DFT results

According to r2SCAN, F8SbTl [P-1] has a holes' distance to the next band at their edge of 0.29 eV, an electrons' least distance to the next band, among the states near their edge of 2.95 eV and a holes' least distance to the next band, among the states near their edge of 0.07 eV.
At the r2SCAN level, Cs2HgF4 [I4/mmm] shows a holes' distance to the next band at their edge of 0.17 eV, an electrons' least distance to the next band, among the states near their edge of 3.79 eV and a holes' least distance to the next band, among the states near their edge of 0.09 eV.